DFT results

Formula  Space group  Case  Functional  Remark  Result
K<sub>4</sub>Ca<sub>4</sub>BiAs<sub>3</sub>  #107  -  DFT-PBEsol  -  energy of formation -0.81 eV/atom
ScIn<sub>2</sub>GaN<sub>4</sub>  #12  -  DFT-HSE06  -  computed band gap 1.98 eV
In3GaSe3S  R3m  at 1 GPa  HSE06+D3(BJ)  -  lowest optical phonon at the zone centre (negative if imaginary) 25.86 cm⁻¹
ScHf<sub>4</sub>Ti  #38  biaxially strained by -2.4% in the (100) plane  DFT-HSE06  -  computed band gap 0.00 eV
Mg<sub>6</sub>ZnS<sub>2</sub>Se<sub>5</sub>  #160  -  DFT-PBEsol  -  lowest optical phonon at the zone centre (negative if imaginary) 25.35 cm⁻¹
BeZnSi<sub>2</sub>P<sub>4</sub>  #82  -  DFT-PBEsol  doubtful  mean electronic relative permittivity 10.35; mean lattice thermal conductivity at 300 K 39.75 W/(m K); lattice thermal conductivity across the c axis at 300 K 40.71 W/(m K); lattice thermal conductivity along the c axis at 300 K 37.82 W/(m K); mean lattice thermal conductivity at 300 K with a single isotope of each element 42.82 W/(m K); long-wavelength refractive index (mean over directions) 3.216
Ba<sub>10</sub>CaLa  #139  -  DFT-r2SCAN  -  energy of formation 0.05 eV/atom
TaIrRhIn  #119  -  DFT-PBEsol  -  bulk modulus 242 GPa